LDA run on Bi2Au3Rb2Cs (R-3m, rhombohedral) finished: average electron effective mass = 0.13 m0
HSE06 run on InKSiGeO6 (C2, monoclinic) finished: average electron effective mass = 0.39 m0
r2SCAN+rVV10 run on TaAlCa2O6 (Fm-3m, cubic) finished: average electron effective mass = 0.78 m0
MVS run on MgHg2Zn2Se5 (Imm2) finished: average electron effective mass = 0.16 m0
PBEsol run on K2BaSnI6 (R3) finished: average electron effective mass = 0.88 m0
TASK run on In2CsFrS4 (C2, monoclinic) finished: average electron effective mass = 0.52 m0
r²SCAN run on Sc3In2GaN6 (Amm2) finished: average electron effective mass = 0.39 m0
r2SCAN+rVV10 run on GaAlSrPo4 (I222, orthorhombic) finished: average electron effective mass = 0.21 m0
r²SCAN run on TlHBr2 (I4/mcm, tetragonal) finished: average electron effective mass = 0.31 m0
r2SCAN-L run on VSrF6 (R-3m, rhombohedral) (remark: doubtful) finished: average electron effective mass = 8.44 m0
PBEsol run on LiCsS (R-3m, rhombohedral) finished: average electron effective mass = 0.40 m0
WC run on ZnMgSi2P4 (I-4, tetragonal) finished: average electron effective mass = 0.33 m0